We ran DFT (LDA) on TiZrPTe$_2$ (R3m) and found that its elastic constant C33 is 58.44 GPa, its elastic constant C44 is 23.59 GPa and its Poisson's ratio (Hill average) is 0.239. We ran DFT (LDA) on the (010) surface of Li$_2$Ga (Cmcm) (film thickness 4.7 Å) and found that its work function is 3.26 eV.